{"compound": "diamond-cubic Ge", "space_group": "Fd-3m", "system": "N on Ge's site next to Sn on Ge's site, at the measured lattice, charge -1, Cs symmetry, local vibrational mode: the 2nd highest of 2", "method": "DFT-r2SCAN", "remark": "the structure may be metastable in r2SCAN", "share of the mode's kinetic energy (on the defect's N)": 0.92, "share of the mode's kinetic energy (on a Sn 2.15 Å from the defect's N)": 0.03, "share of the mode's kinetic energy (on a Ge 1.91 Å from the defect's N, the higher in share of 2 such)": 0.02, "share of the mode's kinetic energy (on a Ge 1.91 Å from the defect's N, the lower in share of 2 such)": 0.02, "angle of the motion from a ⟨111⟩ direction (for the defect's N) [degrees]": 24}
{"compound": "ordered In₀.₂₅Al₀.₇₅P", "space_group": "P-43m", "system": "oxygen atom occupying a phosphorus lattice site (O_P), alloy with ordered site occupancies", "method": "DD-RSH-CAM", "distance from the O atom to its nearest neighbour, Al (charge +1) [Å]": 1.84, "displacement of the O atom from the lattice site (charge +1) [Å]": 0.57, "distance from the O atom to its nearest neighbour, Al (charge -1) [Å]": 1.74, "displacement of the O atom from the lattice site (charge -1) [Å]": 1.02}
{"compound": "baddeleyite-type HfO₂", "system": "rhodium atom occupying a hafnium lattice site (Rh_Hf), defect charge +2, electron spin 3/2, point symmetry ~C1", "method": "PBEsol on HSE06 geometries", "remark": "a lower, rearranged state exists", "net spin on all the Hf atoms [electrons]": 0.00, "net spin on all the O atoms [electrons]": 1.90, "net spin on all the Rh atoms [electrons]": 1.10}
{"compound": "reaction of F⁻ and NH₄⁺ with Ge(GeH₃)₃-GeH₃ in water breaking the Ge-Ge bond (cluster model of Ge)", "system": "with 3 extra waters treated explicitly, 1 mol L⁻¹ preassembled etchant, direct pathway involving no adduct", "method": "ωB97M-V/C-PCM//B3LYP-D4", "remark": "this method missed its lab check; ωB97M-V's barriers for Ge and SiGe are far above those from measured etch rates", "Gibbs energy barrier at 25 °C (largest rise from the reactants or any minimum reached first) [kJ/mol]": 176.1, "log10 of the Eyring rate per bond in s⁻¹ (25 °C, 1 mol/L of preassociated etchant)": -18.1}
{"compound": "the gas-phase abstraction Si(CH3)3(N(CH3)2) + Cl → Si(CH3)3(N(CH2)(CH3)) + HCl", "method": "PW6B95-D3(BJ)//ωB97X-D3(BJ)", "reaction enthalpy at 298 K [kJ/mol]": -57.2}
{"compound": "amorphous phase of InGaZnO₄ (270 K/ps quench)", "system": "Zn atom (bonded to 4 O; 3.12 Å from the defect) at interstitial H (charge -1; as a hydroxyl; nearest metals In at 2.4 Å, In at 2.6 Å, Zn at 2.6 Å, Zn at 2.8 Å and Ga at 2.9 Å)", "method": "DFT-r2SCAN", "remark": "not checked against measurements; a learned potential made the glass; it may ionize in a larger cell; metals trap two of the electrons, and in HSE06 such forms are almost never as stable as charge +1; includes a lasting rearrangement of the glass; without the cell's charged background, about 0.2 eV higher per unit of positive charge; with the core hole its sign may differ", "initial-state Zn 1s binding-energy shift (relative to its element's mean in the defect-free film) [eV]": -0.02, "initial-state Zn 1s binding-energy shift (relative to the same atom without the defect) [eV]": 0.05}
{"compound": "freestanding corundum-type Al₂O₃ (α phase, R-3c) nanosheet with (0001) faces and a thickness of 7 cation layers", "system": "indexed on a 4.8 × 4.8 × 13.0 Å cell, 2×2 supercell, clean, 1 Ga substituting for Al per 78 Å² cell in the second cation layer", "method": "one-shot HSE06 on r2SCAN+rVV10 orbitals and geometries", "remark": "the same calculation in r2SCAN+rVV10 missed its lab check", "segregation energy from the film's middle (negative if favorable) [eV per Ga]": 0.025}
{"compound": "reactant complex of the gas-phase protolysis MoH2(EtCp)2 + HI → MoH2(EtCp)I + EtCpH", "system": "singlet; EtCpH: 1-ethylcyclopentadiene", "method": "ωB97M-V//ωB97X-D3(BJ)", "remark": "not checked against measurements", "enthalpy at 298 K relative to the separated reactants [kJ/mol]": -30.1}
{"compound": "pristine (0001) surface of hexagonal La₂O₃", "system": "ordered monolayer of the amine C6H7N (R-NH2 → RNH2*, R = phenyl), 3.74 molecules per square nanometre, with 2 in the computational cell", "method": "BEEF-vdW on rev-vdW-DF2 geometries", "remark": "this kind of calculation missed its lab check; such changes were mostly too negative", "change in work function on coating (the step in the vacuum level, with no band bending) [eV]": -0.51}
{"compound": "Ta₂N", "space_group": "P-31m", "system": "interstitial argon atom (Arᵢ), ground-state site, source gas: Ar", "method": "r2SCAN+rVV10 on rescaled r2SCAN geometries", "remark": "not checked against measurements; the lowest interstitial has a host atom off its site, which may take a high barrier to reach; in the undisturbed crystal it would dissolve less, bind to vacancies more strongly and perhaps move faster", "solution energy (without zero-point energy) [eV]": 11.65, "solution energy (with zero-point energy from r2SCAN) [eV]": 11.70}
{"compound": "amorphous oxide of In and Ga in the atomic ratio 2:1", "system": "O atom (bonded to 2 In and 1 Ga; 3.81 Å from the defect) at interstitial H (charge -1; as a hydroxyl; nearest metals In at 2.8 Å, In at 2.9 Å, Ga at 2.9 Å, In at 3.0 Å and In at 3.1 Å)", "method": "HSE06 on r2SCAN geometries", "remark": "such values missed their lab check; a learned potential made the glass; metals trap two of the electrons, and in HSE06 such forms are almost never as stable as charge +1; includes a lasting rearrangement of the glass", "quadrupole coupling C_Q of ¹⁷O [MHz]": 4.24}
{"compound": "(0001)-oriented wurtzite-phase ZnO, surface-hydroxylated to 5.6 bridging OH groups/nm²", "system": "I atom (bonded to Si; accepting an H bond from O) of intact adsorbed SiH2I2, adsorbate coverage of 0.92 per nm²", "method": "r2SCAN+rVV10", "remark": "the slab has an unscreened polarization field; at best metastable, as a reacted form is lower; a bond of the surface opens", "bond length I-Si [Å]": 2.80, "hydrogen-bond length from H to its acceptor (accepted from O) [Å]": 2.50, "height above the adsorbate-free surface's top heavy atom [Å]": 3.3}